Calculated properties

Li3N (P6/mmm, #191) | r2SCAN shifted to the HSE06 gap | refractive index at 589 nm (across c) 2.49 | refractive index at 589 nm (along c) 2.40 [measured: refractive index = 2.12 (at 589 nm)]
LiB2AsO6 (R-3) | r2SCAN shifted to the HSE06 gap | refractive index at 589 nm (across c) 1.82 | refractive index at 589 nm (along c) 1.70
Bi2Ba5OS (P4/mmm, #123) | r2SCAN shifted to the HSE06 gap + spin-orbit coupling | refractive index at 589 nm (across c) 2.96 | refractive index at 589 nm (along c) 3.13
C14H17NO2 (P21) | r2SCAN+rVV10 shifted to the HSE06 gap | refractive index at 589 nm (along b) 1.61 | refractive index at 589 nm (perpendicular to the bc plane) 1.77 | refractive index at 589 nm (along c) 1.82
FeAsP (Pmn2_1, #31) | r2SCAN shifted to the HSE06 gap | refractive index at 589 nm (along a) 4.39 | refractive index at 589 nm (along b) 4.61 | refractive index at 589 nm (along c) 4.92
FrPH (P1, #1) | r2SCAN+rVV10 shifted to the HSE06 gap | refractive index at 589 nm (at 34° from c) 1.98 | refractive index at 589 nm (at 12° from a) 2.00 | refractive index at 589 nm (at 46° from b) 2.19
AlInS3 (Cmc2_1, #36) | r2SCAN+rVV10 shifted to the HSE06 gap | refractive index at 589 nm (along a) 2.50 | refractive index at 589 nm (along b) 2.45 | refractive index at 589 nm (along c) 2.53
NpAcBa2O6 (P2_1/c, #14) | r2SCAN shifted to the HSE06 gap | refractive index at 589 nm (at 56° from c) 1.97 | refractive index at 589 nm (along b) 1.99 | refractive index at 589 nm (at 21° from a) 1.99
AgMgSb (I-4c2, #120) | r2SCAN shifted to the HSE06 gap | refractive index at 589 nm (across c) 4.92 | refractive index at 589 nm (along c) 4.72
In2Te2S (C2/m) | r2SCAN+rVV10 shifted to the HSE06 gap | refractive index at 589 nm (perpendicular to the bc plane) 2.89 | refractive index at 589 nm (along c) 2.96 | refractive index at 589 nm (along b) 3.14
V3O4F2 (P-1, #2) | r2SCAN+U shifted to the HSE06 gap | refractive index at 589 nm (at 48° from b) 2.59 | refractive index at 589 nm (at 39° from a) 2.92 | refractive index at 589 nm (at 25° from c) 3.91
UK2Cl6 (P-1, #2) | r2SCAN+U shifted to the HSE06 gap | refractive index at 589 nm (at 35° from a) 1.66 | refractive index at 589 nm (at 34° from c) 1.68 | refractive index at 589 nm (at 3° from b) 1.69
CdSr2RbF8 (Pmmm, #47) | r2SCAN shifted to the HSE06 gap | refractive index at 589 nm (along a) 1.47 | refractive index at 589 nm (along b) 1.58 | refractive index at 589 nm (along c) 1.47
PbNaRbF6 (P312, #149) | r2SCAN shifted to the HSE06 gap | refractive index at 589 nm (across c) 1.43 | refractive index at 589 nm (along c) 1.42
SnSrS2 (Pmc2_1, #26) | r2SCAN+rVV10 shifted to the HSE06 gap | refractive index at 589 nm (along a) 3.97 | refractive index at 589 nm (along b) 3.14 | refractive index at 589 nm (along c) 3.10
AgRhF6 (P21/c) | r2SCAN shifted to the HSE06 gap | refractive index at 589 nm (along b) 1.09 | refractive index at 589 nm (along a) 1.18 | refractive index at 589 nm (perpendicular to the ab plane) 2.14
Zn2Sr2Sb2O (P6_3/mmc, #194) | r2SCAN shifted to the HSE06 gap | refractive index at 589 nm (across c) 3.90 | refractive index at 589 nm (along c) 2.97
Tl2SeS (Fmmm) | r2SCAN+rVV10 shifted to the HSE06 gap | refractive index at 589 nm (along a) 3.93 | refractive index at 589 nm (along b) 3.57 | refractive index at 589 nm (along c) 3.84
UPdBa2O6 (C2/m, #12) | r2SCAN shifted to the HSE06 gap | refractive index at 589 nm (nearly perpendicular to the bc plane) 2.15 | refractive index at 589 nm (along b) 2.36 | refractive index at 589 nm (at 4° from c) 2.39
FeTl2Cl3F (Immm, #71) | r2SCAN+U+rVV10 shifted to the HSE06 gap | refractive index at 589 nm (along a) 2.13 | refractive index at 589 nm (along b) 2.16 | refractive index at 589 nm (along c) 2.13
GaKOS (Pmc2_1, #26) | r2SCAN shifted to the HSE06 gap | refractive index at 589 nm (along a) 2.04 | refractive index at 589 nm (along b) 1.88 | refractive index at 589 nm (along c) 1.82
Ba3Gd4O9 (R32) | r2SCAN shifted to the HSE06 gap | refractive index at 589 nm (across c) 2.00 | refractive index at 589 nm (along c) 2.01
Au3BaKH6 (R3, #146) | r2SCAN shifted to the HSE06 gap | refractive index at 589 nm (across c) 2.17 | refractive index at 589 nm (along c) 2.00
V2FeAg3O8 (C2/c, #15) | r2SCAN+U shifted to the HSE06 gap | refractive index at 589 nm (nearly perpendicular to the bc plane) 2.39 | refractive index at 589 nm (nearly perpendicular to the ac plane) 2.41 | refractive index at 589 nm (at 4° from c) 2.48
K3SbN3O9F3 (Cmc2_1, #36) | r2SCAN shifted to the HSE06 gap | refractive index at 589 nm (along a) 1.66 | refractive index at 589 nm (along b) 1.56 | refractive index at 589 nm (along c) 1.57
NpCdTlCl6 (P-31c, #163) | r2SCAN+rVV10 shifted to the HSE06 gap | refractive index at 589 nm (across c) 1.84 | refractive index at 589 nm (along c) 1.80
NpBa2Se2S2 (I4/mmm, #139) | r2SCAN+rVV10 shifted to the HSE06 gap | refractive index at 589 nm (across c) 2.70 | refractive index at 589 nm (along c) 2.72
TlLaSe2O6 (C2/c, #15) | r2SCAN shifted to the HSE06 gap | refractive index at 589 nm (at 25° from c) 1.88 | refractive index at 589 nm (at 42° from a) 1.99 | refractive index at 589 nm (along b) 2.02
CdTlLiTe2 (C2/m, #12) | r2SCAN+rVV10 shifted to the HSE06 gap | refractive index at 589 nm (at 8° from a) 3.13 | refractive index at 589 nm (along b) 3.49 | refractive index at 589 nm (nearly perpendicular to the ab plane) 3.65
In9RbCs2 (I-4m2, #119) | r2SCAN shifted to the HSE06 gap | refractive index at 589 nm (across c) 3.57 | refractive index at 589 nm (along c) 4.40
ZnH6S4O16 (P2_1/c, #14) | r2SCAN+rVV10 shifted to the HSE06 gap | refractive index at 589 nm (at 47° from c) 1.55 | refractive index at 589 nm (along b) 1.60 | refractive index at 589 nm (at 33° from a) 1.61
CdAs2 (P41212) | r2SCAN+rVV10 shifted to the HSE06 gap | refractive index at 589 nm (across c) 4.22 | refractive index at 589 nm (along c) 3.98